| formula | symmetry | method | result | measured |
|---|---|---|---|---|
| Cd₃SeTe₂ | I-4m2, tetragonal | PBE | elastic constant C33 50.91 GPa; elastic constant C44 17.08 GPa; Poisson's ratio (Hill average) 0.354; longitudinal speed of sound in a polycrystal 3.237 km/s; transverse speed of sound in a polycrystal 1.538 km/s; elastic Debye temperature 158.8 K | - |
| AgPbAs | P4₂/mmc, tetragonal | PBEsol | elastic constant C33 41.68 GPa; elastic constant C44 3.42 GPa | - |
| Ba3SeTe2 | P-6m2 | PBEsol | elastic constant C33 64.99 GPa; elastic constant C44 20.99 GPa | - |
| In2AlP2Sb | I-4m2 | PW91 | elastic constant C33 78.66 GPa; elastic constant C44 34.29 GPa; Poisson's ratio (Hill average) 0.283; Vickers hardness (empirical estimate) 4.325 GPa; longitudinal speed of sound in a polycrystal 4.621 km/s; transverse speed of sound in a polycrystal 2.542 km/s | - |
| cadmium iodide | R-3m, rhombohedral | optB88-vdW | elastic constant C33 23.68 GPa; elastic constant C44 6.03 GPa; Poisson's ratio (Hill average) 0.290 | CdI2 (CdI2 type, P-3m1): Poisson's ratio = 0.305 (298 K, Hill average from single-crystal constants, Brillouin scattering) |
| BAlN₂ | P-4m2, tetragonal | PBEsol | elastic constant C33 516.2 GPa; elastic constant C44 212.9 GPa; Poisson's ratio (Hill average) 0.228; Vickers hardness (empirical estimate) 26.94 GPa; longitudinal speed of sound in a polycrystal 12.23 km/s; transverse speed of sound in a polycrystal 7.256 km/s | - |
| ordered Mg₀.₅Zn₀.₅Te | R3m, rhombohedral | PBEsol | elastic constant C33 75.57 GPa; elastic constant C44 13.03 GPa | - |
| YScAlN₃ | P3m1, trigonal | PBE | elastic constant C33 412.5 GPa; elastic constant C44 115.0 GPa; hole mass (harmonic mean over directions) 0.423 m_e | - |